First-principles data

At the LDA level, a bilayer of ZrSSe (S-Zr-Se from the bottom) on SnSe2 in AbC BcA stacking (sites lettered from the bottom, anions in capitals, strained to a common lattice) (remark: not checked against measurements) shows a VBM relative to the vacuum level above of -5.969 eV and an E_CBM − E_vac (top side) of -5.592 eV. At the r2SCAN level, an In atom (bonded to 5 O; 3.88 Å from the defect) at an O vacancy (charge 0; the missing O was bonded to 4 In; nearest metals In at 1.7 Å, In at 2.1 Å, In at 2.1 Å, In at 2.3 Å and Ga at 3.3 Å) in amorphous InGaZnO_x (In/Ga/Zn molar ratio 3/2/1) (remark: such values missed their lab check, which had only other elements; a learned potential made the glass) shows a ¹¹⁵In quadrupolar coupling constant C_Q of 263 MHz and an asymmetry parameter η of the electric field gradient tensor of 0.56. At the HSE06-D3//r2SCAN+rVV10 level, GaEt3 adsorbed on fluorinated β-Ga2O3(010), with 2.9 terminal F and 8.7 bridging F per nm² (adsorbed as the whole molecule, 0.73 per square nanometre) (remark: not checked against measurements; the surface is metastable, as it has a lower form; at best metastable, as a reacted form is lower in r2SCAN+rVV10) shows an adsorption energy E_ads (negative = exothermic) of -1.16 eV. According to r2SCAN+rVV10 on rescaled r2SCAN geometries, interstitial Cl in W in Pm-3n (most stable site, Cl next to 5 W, Cl taken from Cl2 gas) (remark: not checked against measurements) has a solution energy without ZPE correction of 6.18 eV and an impurity solution energy after r2SCAN zero-point correction of 6.25 eV.